First-principles data

crystal; space group; system; method; remark; energy of substitution [eV]
ScFe12; I4/mmm; Ru substituting for Fe (site 3 of 3), 1 in 24; PET-OMat-S (machine-learned potential); -; 0.2
stannite Cu₂CdSiTe₄; -; Cd-site Co, site fraction 1/4; PBEsol; -; 1.5
Sr₄Mg₃; Cmmm; Mg-site In, site fraction 1/12; r2SCAN; doubtful; -0.8
Al₈C₃N₄; R-3m; Al-site As (next to 1 N), site fraction 1/24; r²SCAN+D4; doubtful: it includes the strain energy of another functional's geometry; 4.4
Ca₃WN₃; P6₃/m; N-site P, site fraction 1/12; HSE06; -; 0.9
Ga₂S₃; -; Ga-site Zn (6-fold site) in a sheet, site fraction 1/16; MACE-MPA-0 (machine-learned potential); -; 0.4
scrutinyite-type SnO₂; -; Sn-site P, site fraction 1/8; PET-OMat-S (machine-learned potential); -; 1.5
NiAs-type AlAs; -; Al-site Si, site fraction 1/18; r²SCAN+SOC; doubtful: it includes the strain energy of another functional's geometry; 1.2